| crystal | space group | case | method | result |
|---|---|---|---|---|
| CuIn2GeO6 | #187 | - | LDA | volume 11.4 A^3/atom |
| PbSnPSb | #160 | - | GGA-PBEsol | DOS near E_F (about ±0.2 eV) 0.421 states/eV per atom; average Fermi velocity 7.126 10⁵ m/s |
| Zr2SSe3 | #164 | P-3m1 order with 25% unlike pairs | PBE+D3(BJ) | formation energy per atom -1.42 eV per atom |
| MnFe | #221 | - | MEAM (force field) | volume 12.0 A^3/atom |